Simulation summary

ωB97M-V//ωB97X-D3(BJ) predicts that the gas-phase protolysis Ga(CH3)3 + (CH3)3CNH2 → Ga((CH3)3CNH)(CH3)2 + CH4 has an enthalpy change from reactants to products at 298 K of -64.6 kJ mol⁻¹, a free enthalpy of reaction ΔrG at 100 °C and 1 bar of -49.8 kJ mol⁻¹, a free enthalpy of reaction ΔrG at 200 °C and 1 bar of -45.8 kJ mol⁻¹, a free enthalpy of reaction ΔrG at 300 °C and 1 bar of -41.7 kJ mol⁻¹ and a free enthalpy of reaction ΔrG at 400 °C and 1 bar of -37.5 kJ mol⁻¹. PBE0-D3(BJ)//ωB97X-D3(BJ) gives the gas-phase reaction W(NH2)3Cl3 + NH3 → W(NH2)4Cl2 + HCl (remark: the same calculation in ωB97M-V missed its lab check on transition metals' reaction enthalpies) an enthalpy change from reactants to products at 298 K of 55.1 kJ mol⁻¹. PBE0-D3(BJ)//ωB97X-D3(BJ) predicts that the gas-phase protolysis Pt(CH3)3Cp + CH3CH2OH → Pt(CH3CH2O)(CH3)2Cp + CH4 (remark: the same calculation in ωB97M-V missed its lab check on transition metals' reaction enthalpies) has an enthalpy change from reactants to products at 298 K of 25.4 kJ mol⁻¹. CCSD(T)//ωB97X-D3(BJ) gives the gas-phase reaction Ta(OH)Br4 + H2O → Ta(OH)2Br3 + HBr (remark: the same calculation in ωB97M-V missed its lab check on transition metals' reaction enthalpies) an enthalpy change from reactants to products at 298 K of -8.7 kJ mol⁻¹. CCSD(T)//ωB97X-D3(BJ) gives the gas-phase abstraction Si(CH3)4 + Cl → Si(CH2)(CH3)3 + HCl an enthalpy change from reactants to products at 298 K of -5.0 kJ mol⁻¹. ωB97M-V//ωB97X-D3(BJ) predicts that the gas-phase reaction TiF4 + HBr → TiBrF3 + HF (remark: this method missed its lab check on transition metals' reaction enthalpies) has an enthalpy change from reactants to products at 298 K of 33.6 kJ mol⁻¹, a free enthalpy of reaction ΔrG at 100 °C and 1 bar of 30.4 kJ mol⁻¹, a free enthalpy of reaction ΔrG at 200 °C and 1 bar of 29.5 kJ mol⁻¹, a free enthalpy of reaction ΔrG at 300 °C and 1 bar of 28.6 kJ mol⁻¹ and a free enthalpy of reaction ΔrG at 400 °C and 1 bar of 27.8 kJ mol⁻¹. ωB97M-V//ωB97X-D3(BJ) gives the gas-phase abstraction from the antimony complex Sb(N(CH3)2)3 by O, yielding Sb(CH3NCH2)(N(CH3)2)2 and OH an enthalpy change from reactants to products at 298 K of -55.2 kJ mol⁻¹, a free enthalpy of reaction ΔrG at 100 °C and 1 bar of -69.3 kJ mol⁻¹, a free enthalpy of reaction ΔrG at 200 °C and 1 bar of -73.3 kJ mol⁻¹, a free enthalpy of reaction ΔrG at 300 °C and 1 bar of -77.6 kJ mol⁻¹ and a free enthalpy of reaction ΔrG at 400 °C and 1 bar of -81.9 kJ mol⁻¹. PW6B95-D3(BJ)//ωB97X-D3(BJ) predicts that the gas-phase oxidative addition TaHCp2 + GeH4 → TaH2(GeH3)Cp2 (remark: the same calculation in ωB97M-V missed its lab check on transition metals' reaction enthalpies; strong spin-orbit coupling is left out) has an enthalpy change from reactants to products at 298 K of -167.2 kJ mol⁻¹.